{"compound": "WC", "space_group": "Immm", "system": "Ge_{C}, under -1.5% of biaxial strain in the (110) plane, 1 in 16", "method": "r²SCAN", "density of states within about 0.4 eV of the Fermi energy [states/eV per atom]": 0.453}